Computed values

H at the asymmetric 52.2° grain boundary (3 -4 0)/(2 -11 10) (Σ75) in CsCl-type RuAl (lowest arrangement found, 3.0 solute atoms per nm²) was studied in RPBE (remark: not checked against measurements; a lower structure may exist), where its mean segregation energy per solute atom (segregated state minus most stable site in bulk RuAl) equals -0.58 eV.